Calculated properties

## Br-loss channel forming YBr₂⁻ in DEA to gaseous YBr₃
CCSD(T)//ωB97X-D3(BJ) results
remark: not checked against measurements
0 K thermochemical limit for the reaction: 2.89 eV

## gas-phase ion-pair dissociation e⁻ + Si(O)HBr → SiHBr⁺ + O⁻ + e⁻
ωB97M-V//ωB97X-D3(BJ) results
remark: not checked against measurements
0 K thermochemical limit for the reaction: 13.45 eV

## gas-phase dissociative electron attachment e⁻ + ZrCp(NH2)2 → ZrCp(NH2)⁻ + NH2
r2SCAN-D4//ωB97X-D3(BJ) results
remark: not checked against measurements; a ground state's spin is unsure
0 K thermochemical limit for the reaction: 3.79 eV

## dissociative electron ionisation of an isolated HCOF molecule giving neutral CHF, O⁺ and 2 outgoing electrons
CCSD(T)//ωB97X-D3(BJ) results
remark: not checked against measurements
0 K thermochemical limit for the reaction: 21.41 eV

## fragmentation of a free La(SH) molecule into La⁺ + SH⁻ by inelastic electron scattering
B2GP-PLYP-D3(BJ)//ωB97X-D3(BJ) results
remark: not checked against measurements; an atom's spin-orbit lowering may be too small
0 K thermochemical limit for the reaction: 7.32 eV

## gas-phase dissociative electron attachment e⁻ + MgH(NHMe) → Mg(NHMe) + H⁻
CCSD(T)//ωB97X-D3(BJ) results
remark: not checked against measurements
0 K thermochemical limit for the reaction: 2.26 eV

## dissociative electron ionisation of an isolated MoCl₄(OH) molecule giving neutral MoCl₃(OH), Cl⁺ and 2 outgoing electrons
r2SCAN-D4//ωB97X-D3(BJ) results
remark: not checked against measurements
0 K thermochemical limit for the reaction: 15.52 eV

## dissociative electron ionisation of an isolated MnCl(CO)₄ molecule giving neutral Mn(CO)₄, Cl⁺ and 2 outgoing electrons
B2GP-PLYP-D3(BJ)//ωB97X-D3(BJ) results
remark: not checked against measurements; a ground state's spin is unsure; spin-contaminated
0 K thermochemical limit for the reaction: 16.83 eV

## gas-phase dissociative ionization e⁻ + InF3(SMe2) → InF3 + Me2S⁺ + 2 e⁻
PBE0-D3(BJ)//ωB97X-D3(BJ) results
remark: not checked against measurements
0 K thermochemical limit for the reaction: 9.76 eV

## gas-phase dissociative electron attachment e⁻ + TeMeCl → TeMe + Cl⁻
CCSD(T)//ωB97X-D3(BJ) results
remark: not checked against measurements
0 K thermochemical limit for the reaction: -0.94 eV

## gas-phase dissociative ionization e⁻ + MoO2EtCl → Mo(O)EtCl + O⁺ + 2 e⁻
r2SCAN-D4//ωB97X-D3(BJ) results
remark: not checked against measurements; a ground state's spin is unsure
0 K thermochemical limit for the reaction: 20.52 eV

## dissociative electron attachment to gas-phase In(OAc)₃ forming OAc⁻ and In(OAc)₂
B2GP-PLYP-D3(BJ)//ωB97X-D3(BJ) results
remark: not checked against measurements
0 K thermochemical limit for the reaction: 0.97 eV

## gas-phase dissociative ionization e⁻ + MePO3H2 → CH3PO2OH⁺ (rearranged) + H + 2 e⁻, parent molecule: methylphosphonic acid
ωB97M-V//ωB97X-D3(BJ) results
remark: not checked against measurements
0 K thermochemical limit for the reaction: 12.57 eV

## the gas-phase dissociative electron attachment e⁻ + MoCl4(OEt) → MoCl3(OEt) + Cl⁻
r2SCAN-D4//ωB97X-D3(BJ) results
remark: not checked against measurements
0 K thermochemical limit for the reaction: -0.95 eV

## gas-phase dissociative ionization e⁻ + Al(O)Me → AlMe + O⁺ + 2 e⁻
ωB97M-V//ωB97X-D3(BJ) results
remark: not checked against measurements
0 K thermochemical limit for the reaction: 18.92 eV

## dissociative electron ionisation of an isolated NbBr₄ molecule giving neutral NbBr₃, Br⁺ and 2 outgoing electrons
CCSD(T)//ωB97X-D3(BJ) results
remark: not checked against measurements
0 K thermochemical limit for the reaction: 15.15 eV